Compound & Symmetry & System & Theory & Remark & Result & experiment \\
\hline
Mg2RuSn & P63/mmc & (11-20) surface, 9.1 Å film & r2SCAN+SOC & - & WF 4.17 eV & - \\
AgAlSiTe₄ & No. 82 & neutral antisite Te on the Ag sublattice (TeAg), supercell size: 35 atoms & r2SCAN & - & cell spin magnetic moment 1 Bohr magnetons; maximum spin magnetic moment on a single atom 0.347 Bohr magnetons & - \\
RhScZn₄ & No. 216 & neutral antisite Rh on the Zn sublattice (RhZn), supercell size: 24 atoms & r2SCAN+SOC & - & computed maximum gap around the Fermi energy 0.426 eV; computed electronic gap between occupied and empty levels 0.000 eV & - \\
(001) AgBaMg surface & No. 62 & d_slab = 9.0 Å & HSE06 & doubtful & D(E) averaged from about 0.2 eV below to about 0.2 eV above EF 0.625 states/eV per atom & - \\
GeSi₃TaW & No. 99 & Nb substitutional on W (NbW), 1/4 substitution & r2SCAN & - & D(E) averaged from about 0.4 eV below to about 0.4 eV above EF 0.236 states/eV per atom & - \\
hexagonal GeO₂ & - & - & PBEsol & - & formation enthalpy -1.70 eV atom⁻¹ & formation enthalpy -132.6 kcal/mol (hexagonal) \\
AlGa₂N₂P & No. 156 & neutral Ga vacancy (VGa) (next to 1 N), supercell size: 24 atoms & LDA & - & D(E) averaged from about 0.4 eV below to about 0.4 eV above EF 0.148 states/eV per atom & - \\
CCrN₂Ti₂ & No. 71 & - & HSE06 & - & total magnetic moment per atom 0.41 μB/atom & - \\
LN-type O₃SnZn & - & - & r2SCAN & - & CBM effective mass 0.22 m₀ & - \\
Zr2NiCu & P21/m & - & mBEEF & doubtful: it includes the strain energy of another functional's geometry & formation enthalpy -0.34 eV atom⁻¹ & - \\
Cd2Zn3Se5 & I-4m2 & (100) surface, 6.1 Å film & HSE06 & - & electron affinity 3.65 eV & - \\
AgAu5 & P-1 & - & HSE06 & - & computed VBM–CBM gap 0.00 eV & - \\
AgCu₂Pt₉ & No. 123 & neutral antisite Ag on the Pt sublattice (AgPt) (site 4 of 4), relative to the pure elements, supercell of 48 atoms & PBEsol & - & E_form 0.34 eV & - \\
GaLaPd₂ & No. 166 & - & WC & - & D(E) averaged from about 0.2 eV below to about 0.2 eV above EF 0.531 states/eV per atom; average electron speed at the Fermi level 5.253 10⁵ m/s & - \\
CdS & No. 186 & neutral Cd self-interstitial (Cdᵢ), supercell size: 32 atoms & r2SCAN & - & computed maximum gap around the Fermi energy 0.797 eV; computed electronic gap between occupied and empty levels 0.069 eV & undoped CdS (phase not stated): band gap 2.4 eV (bulk crystal) \\
Ba2CaRuO6 & Fm-3m & Cd substituting for Ca, 1 in 4 & r2SCAN & not the ground state & D(E) averaged from about 0.4 eV below to about 0.4 eV above EF 0.340 states/eV per atom; near-EF spin polarization 97.45 %; cell spin magnetic moment 8 Bohr magnetons; maximum spin magnetic moment on a single atom 1.220 Bohr magnetons & - \\